According to r2SCAN, an O atom (bonded to 1 Ga and 2 Zn; 2.96 Å from the defect) at interstitial H (charge -1; as a hydroxyl; nearest metals Ga at 2.4 Å, Zn at 2.5 Å, Zn at 2.6 Å, Zn at 2.6 Å and Ga at 2.7 Å) in amorphous Ga-Zn oxide (Ga:Zn = 2:1) (remark: such values missed their lab check; a learned potential made the glass; metals trap two of the electrons; includes a lasting rearrangement of the glass) has a ¹⁷O NMR quadrupolar coupling parameter C_Q of 4.87 MHz and a quadrupolar asymmetry of 0.53.
According to LAK on r²SCAN geometries, an O atom (bonded to 3 In at 2.02 to 2.11 Å) in a-In–Ga–Zn–O with cation ratio In:Ga:Zn = 10:1:1 (defect-free, melt-quenched sample 6) (remark: such values missed their lab check; a learned potential made the glass) has a ¹⁷O NMR quadrupolar coupling parameter C_Q of 3.45 MHz.